Calculated properties

With ωB97M-V/SMD//B3LYP-D4, we obtain for the third transition state in the aqueous cleavage of the Si-O bond of Si(OH)2-O in the ring Si(OH)2O(SiH2O)4 (a cluster model of SiO2) by HF2⁻ (3 further explicit waters, etchant at 1 mol/L, associative path; at this point: Si-O breaks) a Si-O Wiberg bond order (bond to the leaving group) of 0.21, an intrinsic atomic orbital (IAO) charge on the Si center of 1.94 e and a leaving O atom charge (IAO) of -0.88 e. Calculations on TS1 (aqueous Si–O cleavage by OH⁻, Si(OH)3-OSi(OH)3 cluster model of SiO2) (6 further explicit waters, etchant at 1 mol/L, associative path; at this point: Si-O forms) with ωB97M-V/SMD//B3LYP-D4 yield a Si-O Wiberg bond order (bond to the leaving group) of 0.73, an intrinsic atomic orbital (IAO) charge on the Si center of 1.89 e, a leaving O atom charge (IAO) of -1.03 e and a Wiberg bond order of the Si–O bond being formed of 0.24.